We ran PBEsol on HSE06 geometries on a F-on-C substitution next to an interstitial O atom in 4H-SiC in P63mc (4H polytype, charge 0, spin 1/2, on the quasi-cubic site of C, about Cs symmetry, nucleus: Si with 4 C at 1.88 to 1.89 Å, 2.91 Å from the atom with the most spin, mean of 2 alike) (remark: probably depends on the cell's size; the isotropic part lacks core polarization) and found that its ²⁹Si Fermi contact term is -14.7 MHz and its anisotropic ²⁹Si hyperfine constant b (A∥ = a + 2b) is -0.19 MHz.

We ran DFT-HSE06 on substitutional Au next to an interstitial F atom in Si (charge +1, spin 1/2, about Cs symmetry, nucleus: Si with 3 Si at 2.34 Å and 1 Au at 2.46 Å, with the most spin) (remark: the isotropic part lacks core polarization) and found that its ²⁹Si Fermi contact term is -91.1 MHz and its anisotropic ²⁹Si hyperfine constant b (A∥ = a + 2b) is -37.7 MHz.

When a B-on-Si substitution next to a B-on-Si substitution in β-Si3N4 (charge -1, spin 1/2, about Cs symmetry, nucleus: Si with 4 N at 1.73 to 1.76 Å, 3.28 Å from the atom with the most spin, mean of 4 alike) is calculated with DD-PBE0 on HSE06 geometries (remark: the isotropic part lacks core polarization), the ²⁹Si Fermi contact term is 2.72 MHz and the anisotropic ²⁹Si hyperfine constant b (A∥ = a + 2b) is -0.55 MHz.

When a C-on-Si substitution in α-quartz SiO2 in P3221 (charge +1, spin 1/2, about C1 symmetry, nucleus: Si with 4 O at 1.60 to 1.66 Å, 1.66 Å from the atom with the most spin) is calculated with PBEsol on HSE06 geometries (remark: the isotropic part lacks core polarization), the ²⁹Si Fermi contact term is 38.4 MHz and the anisotropic ²⁹Si hyperfine constant b (A∥ = a + 2b) is -0.89 MHz.